Calculated properties

[r2SCAN meta-GGA] CaSc4O6 [Cmcm]: magnetic moment = 0.00 μB/atom
[r2SCAN+rVV10] In6Se7 [P2_1/m]: magnetic moment = 0.00 μB/atom